Compound & System & Method & Remark & Result \\
\hline
H-terminated Si(100)-(2×1) (one H per dimer atom) & etch step (*Si)2(*SiH)Si• + Br2(g) → (*Si)2(*SiH)SiBr + Br(g) (the dangling bond taking Br from Br2), computational cell spanning 1.18 nm² in the surface plane & HSE06-D3(BJ)//r2SCAN+rVV10 & its k-points omit Γ, so the gap may be too wide & calculated energy gap E$_g$ of the thin slab with its surface states prior to the reaction 1.47 eV; highest occupied level of the slab relative to the vacuum level before reaction -5.29 eV; slab LUMO energy vs. vacuum before the reaction step -3.82 eV; calculated thin-slab E$_{gap}$ incl. surface states after reaction and desorption of any volatile product 2.10 eV; position of the slab's highest occupied electronic level after the step and loss of any gaseous product (vacuum level set to zero) -5.72 eV; E$_{LUMO}$ of the reacted slab (E$_{vac}$ = 0, any gas product removed) -3.61 eV \\
perovskite cell of 8 SrTiO$_3$ units with co-substitution of 6 Sr by Ba and 6 Ti by Zr & a single quasirandom cell relaxed at zero stress, Cm, a ≤ b ≤ c in the pseudocubic frame, one domain at 0 K, clamped strain & GGA-PBEsol & the same calculation in r2SCAN+rVV10 missed its lab check; the cell is polar, so this may be a frozen ferroelectric's response; omits the quantum motion that keeps real SrTiO3 non-polar & average total (electronic + ionic) dielectric constant 77.0; total (electronic + ionic) dielectric constant along a 91.3; static relative permittivity along the b axis 91.3; zero-frequency relative permittivity for E ∥ c 48.4 \\
In$_2$O$_3$ (amorphous) & In atom (bonded to 6 O at 2.10 to 2.44 Å), defect-free, melt-quenched sample 5 & r2SCAN with semicore states & such values missed their lab check, which had only other elements; a learned potential made the glass & C_Q(¹¹⁵In) 162 MHz \\
CH$_3$OH* → CH$_3$O* + H* on Mo(321) already carrying 6.3 × 10¹⁴ Br adatoms/cm² & 1.11 nm² of surface per periodic cell & RPBE//rev-vdW-DF2 & not checked against measurements & energy change of the surface reaction, each species adsorbed on its own -1.26 eV \\